Simulation summary

Crystal, Symmetry, Case, Theory, Remark, Specific surface energy [J m-2]
SrGaP, Pnma, "(100) surface, 10.8 Å film", PBEsol, -, 1.01
AgCl (11-20) surface, "R3m, rhombohedral", 6.3 Å thick film, r2SCAN, "doubtful: the cells may differ in a second way, such as a distortion that only some of them made, so their differences needn't come from the stated change", 0.12